Co3 La2 Ni1 Si4 in P4̄m2, point defect V_{Co}⁰ (site 3 of 3), 30-atom cell, from the pure elements | SevenNet-l3i5 (machine-learned potential) | formation energy: 1.27 eV
Ti4IrRh in P4/mmm, neutral Ti vacancy (next to 1 Ir, 4 Rh and 9 Ti), 24-atom cell, from the pure elements | HSE06 hybrid DFT (remark: doubtful: it includes the strain energy of another functional's geometry) | formation energy: 3.91 eV
Sn2F3Cl in P213, neutral Cl vacancy, 24-atom cell, from the pure elements | rMS-RPBEl (remark: doubtful: it includes the strain energy of another functional's geometry) | formation energy: 3.08 eV
Cd3 Hg1 Se2 Te2 in Pm, point defect Hg_{Cd}⁰ (site 3 of 3), 32-atom cell, from the pure elements | DFT-LDA (remark: doubtful: it includes the strain energy of another functional's geometry) | formation energy: 0.50 eV
As4 Ir1 Ni3 Y2 in P4̄m2, point defect Irᵢ⁰, 30-atom cell, from the pure elements | HSE06 hybrid DFT (remark: doubtful: it includes the strain energy of another functional's geometry) | formation energy: 1.57 eV
Cl1 Cs1 F2 in R3̄m, point defect V_{Cl}⁰, 32-atom cell, from the pure elements | r²SCAN+D4 | formation energy: 2.32 eV
Cd4 Mg1 S3 Se2 in P1, point defect Mg_{Cd}⁰ (next to 3 S and 1 Se), 30-atom cell, from the pure elements | SOGGA (remark: doubtful: it includes the strain energy of another functional's geometry) | formation energy: -1.39 eV
Co1 Cu1 Ru2 in P6̄m2, point defect Co_{Cu}⁰, 36-atom cell, from the pure elements | r2SCAN meta-GGA (remark: doubtful) | formation energy: 0.07 eV
C1 Hf1 N3 Zr3 in P4mm, point defect Zr_{Hf}⁰, 32-atom cell, from the pure elements | DFT-LDA (remark: doubtful: it includes the strain energy of another functional's geometry) | formation energy: -0.02 eV
Co2 Hf2 In5 Zr2 in P2/m, point defect Co_{Zr}⁰, 33-atom cell, from the pure elements | DFT (PBEsol) | formation energy: 2.30 eV
Hf1 Ni4 Pt1 in F4̄3m, point defect V_{Ni}⁰, 24-atom cell, from the pure elements | SevenNet-l3i5 (machine-learned potential) | formation energy: 0.97 eV
Ag3 F7 Pt1 in Cm, point defect V_{F}⁰ (site 2 of 5), 33-atom cell, from the pure elements | DFT (PBEsol) | formation energy: 3.21 eV
Hf3 S1 Se7 Sn1 in P3m1, point defect V_{Se}⁰ (site 5 of 7), 36-atom cell, from the pure elements | r²SCAN+rVV10 (remark: doubtful: it includes the strain energy of another functional's geometry) | formation energy: 4.10 eV
Al3 Ga1 Y2 Zn4 in P4̄m2, point defect Yᵢ⁰, 30-atom cell, from the pure elements | PET-MAD-S 1.6 (machine-learned potential) | formation energy: 3.49 eV
Cd5 Mg2 S8 Zn1 in Cm, point defect Mgᵢ⁰, 32-atom cell, from the pure elements | DFT-LDA (remark: doubtful: it includes the strain energy of another functional's geometry) | formation energy: 1.39 eV
Ru5 Si3 in P6₃/mcm, point defect V_{Si}⁰, 32-atom cell, Si-rich | PET-MAD-S 1.6 (machine-learned potential) | formation energy: 2.93 eV